Computed values

Task: estimate the PBEsol on rescaled r2SCAN geometries result for the Cu-C pair (Cu on Ru's site and interstitial C) in RuAl (Pm-3m) (CsCl type structure, 108-site supercell, 4.70 Å apart, sharing 1 host neighbour, C beside 2 Al and 4 Ru) (remark: not checked against measurements).
Answer: Eb (positive if bound) -0.070 eV

Task: estimate the PBEsol on rescaled r2SCAN geometries result for a pair of substitutional vanadium (replacing copper) and interstitial oxygen atoms in copper (No. 225) (separated by 1.76 Å, 3 host atoms adjacent to both, 3 Cu around O, 108-site supercell) (remark: not checked against measurements).
Answer: Eb (positive if bound) 0.868 eV

Task: estimate the r2SCAN result for interstitial B paired with Ti substituting for Ru in elemental ruthenium (No. 194) (supercell with 96 lattice sites) (remark: not checked against measurements).
Answer: E_bind for the most energetically favourable geometry found (positive if bound) 0.162 eV

Task: estimate the RPBE on rescaled r2SCAN geometries result for interstitial O paired with Mn substituting for Co in cobalt metal (No. 225) (108-site cell, pair distance 3.98 Å, 1 common host neighbour, O with 6 Co neighbours, moments parallel) (remark: not checked against measurements).
Answer: Eb (positive if bound) -0.032 eV

Task: estimate the RPBE on rescaled r2SCAN geometries result for the F_Ni–O_Ni defect pair, with both F and O off-center, in nickel monoaluminide (No. 221) (CsCl prototype, 108 atoms in the defect-free supercell) (remark: not checked against measurements; may include binding to the vacancies beside the guests; the two sharing one site, which wasn't tried, may be lower; the interaction reaches far, so further shells and periodic images may matter).
Answer: E_bind for the most energetically favourable geometry found (positive if bound) 0.989 eV

Task: estimate the HSE06+rVV10 on r2SCAN+rVV10 geometries result for single Re atom on Se-deficient freestanding monolayer 1T-HfSe₂, with a closest pair of Se atoms removed from the top and bottom surfaces (remark: the same calculation in r2SCAN+rVV10 missed its lab check; may not be converged; the empty opening is metastable).
Answer: binding energy at the most stable site, relative to the free atom (positive = bound) 5.62 eV, saddle-point energy for permeation relative to the free atom -4.29 eV, ΔE_min (ref. adatom on pristine sheet) -2.24 eV and transition-state energy for passing through the sheet, relative to an adatom on the pristine sheet -0.91 eV

Q: What does rev-vdW-DF2 on r2SCAN+rVV10 geometries give for an individual Se atom on a defect-free, free-standing trigonal prismatic (1H) WSe₂ monolayer (remark: barely checked against measurements)?
A: The binding energy at the most stable site (relative to the free atom, positive if bound) is 1.44 eV.

Q: What does rev-vdW-DF2 on r2SCAN+rVV10 geometries give for one P atom on free-standing single-layer 1H-MoS₂ with an opposite-face S divacancy of minimal separation (remark: barely checked against measurements)?
A: The binding energy at the most stable site (relative to the free atom, positive if bound) is 4.64 eV and the relative stability vs an adatom on the pristine sheet at the deepest site (negative = more stable) is -3.69 eV.

Task: estimate the PBEsol on rescaled r2SCAN geometries result for the C_i-F_i defect pair in copper dialuminide (No. 140) (θ-phase supercell with 96 sites, d(C–F) = 3.10 Å, no host neighbors in common, C–Al CN = 4, F–Al CN = 2) (remark: not checked against measurements; the interaction reaches far, so further shells and periodic images may matter).
Answer: Eb (positive if bound) 0.223 eV

Task: estimate the HSE06+rVV10 on r2SCAN+rVV10 geometries result for 1H-MoTe₂ monolayer, free-standing, with one top-side Te point vacancy and one Zn atom (remark: the same calculation in r2SCAN+rVV10 missed its lab check).
Answer: binding energy at the most stable site, relative to the free atom (positive = bound) 2.16 eV, saddle-point energy for permeation relative to the free atom 1.02 eV, ΔE_min (ref. adatom on pristine sheet) -1.91 eV and transition-state energy for passing through the sheet, relative to an adatom on the pristine sheet 1.28 eV

Task: estimate the PBEsol on rescaled r2SCAN geometries result for the As-O pair (As on Si's site and O off-centre on a vacant Ni site) in NiSi (Pnma) (MnP type structure, 96-site supercell) (remark: not checked against measurements; may include binding to the vacancy beside O).
Answer: E_bind for the most energetically favourable geometry found (positive if bound) 0.495 eV

Q: What does r2SCAN give for the interstitial-substitutional H-S pair (S on the Mo site) in molybdenum (No. 229) (supercell of 108 sites, d_pair = 2.18 Å, no host neighbors in common, CN(H–Mo) = 3) (remark: not checked against measurements)?
A: The Eb (positive if bound) is 0.461 eV.